First-principles data

| compound | case | functional | remark | fracture-surface segregation energy of a substitutional solute relative to bulk NiAl, solute on the NiAl side (negative if bound) [eV] |
|---|---|---|---|---|
| Ru substituting for Ni at the coincidence interface of NiAl(110) with bcc Ta(110) | one solute atom per 0.70 nm², matched at 2:3 surface cells, rotated by 0°, Ta strained by 0.1% and 0.1% | DFT-r2SCAN | not checked against measurements; an idealized interface, with no sites tried inside the Ta; the conductor would break within itself first | 0.05 |
| Ru occupying Al sites at the coincidence-lattice interface of NiAl(110) against Ta-terminated TaN(0001) (WC structure) | interfacial solute density of one atom per 1.51 nm², 13:20 surface cells in coincidence at 16.1°, TaN side strained by 1.5% and -0.6% | DFT-r2SCAN | not checked against measurements; an idealized interface, with no sites tried inside the TaN; the host has moments that may be an artifact; the conductor would break within itself first | -0.13 |